Sc3SbTe6, 2D slab by WC (remark: doubtful: it includes the strain energy of another functional's geometry) -> mixing enthalpy ΔH_mix with respect to Sc2Te3 and Sb2Te3 in the same 2D structure -3.670 meV atom⁻¹
Sc3Sb5Te12, sheet by PET-OMAD-S (machine-learned potential) (remark: doubtful: the cell and its end members may not have kept one structure) -> mixing enthalpy ΔH_mix with respect to Sc2Te3 and Sb2Te3 in the same 2D structure -2.081 meV atom⁻¹